Computed values

The etch step (*Si)(*SiF)SiF2 + F2(g) → (*Si)SiF3 + *SiF2 (F2 breaking the Si-Si chain bond; once the site has reacted with 1 F2) on Si(110), with one F on each top Si atom (1.25 nm² cell) was studied in r²SCAN+rVV10, where its change in outward dipole moment per cell from the initial surface to the transition state equals -0.04 e Å.

The etch step (*O)3Si(OSi(CH3)3) + HCl(g) → (*O)3SiCl + Si(CH3)3(OH)(g) (HCl replacing OSi(CH3)3) on amorphous SiO2 with 2.1 OSiMe3 and 2.1 OH per nm² (at the Si that starts bonded to O at 1.59, O at 1.61, O at 1.65 and O at 1.65 Å, whose 1.59 Å bond breaks, 1.45 nm² cell) was studied in r²SCAN+rVV10 (remark: one patch of a glass that a learned potential made; one site of one small amorphous model), where its Δμ per cell along the outward normal (final minus initial surface, any gaseous product removed) equals -0.12 e Å.

Within r²SCAN+rVV10, the etch step (*N)3Si(OH) + H2O(g) → (*N)2Si(OH)2 + *NH (H2O breaking the Si-N back bond, with a neighbouring group of the surface as the proton's relay) on amorphous Si3N4 with 4.3 NH2 and 4.3 NH per nm² (at the Si that starts bonded to O at 1.65, N at 1.73, N at 1.78 and N at 1.79 Å, whose 1.73 Å bond breaks, 1.16 nm² cell) (remark: its edge-sharing tetrahedra may be unusually reactive; one patch of a glass that a learned potential made; one site of one small amorphous model; the surface is metastable, as it has a lower form) is found to have an outward dipole moment of the cell with the products adsorbed, relative to the unreacted surface of -0.10 e Å.